{"formula": "KH3F4", "sg": "R-3c", "xc": "r2SCAN", "quadrupole coupling size (H) [MHz]": 0.174, "highest NQR line (H) [MHz]": 0.131}
{"formula": "K3Mg2VF9", "sg": "P-3m1", "xc": "r2SCAN+U", "quadrupole coupling size (V) [MHz]": 0.148, "highest NQR line (V) [MHz]": 0.032}
{"formula": "SrPd9Ga2", "sg": "I41/amd, No. 141", "xc": "r2SCAN", "quadrupole coupling size (Ga) [MHz]": 21.6, "highest NQR line (Ga) [MHz]": 10.8}
{"formula": "MgZrAu6", "sg": "C2/m, No. 12", "xc": "r2SCAN", "quadrupole coupling size (Zr) [MHz]": 10.8, "highest NQR line (Zr) [MHz]": 2.88}